Calculated properties

1. gas-phase reaction SiF3(NHiPr) → SiF3 + NHiPr: PBE0-D3(BJ) (remark: not checked against measurements) BDE_298 453.8 kJ/mol, reaction entropy ΔS<sub>r</sub> (298 K, 1 bar) 181 J/(mol K)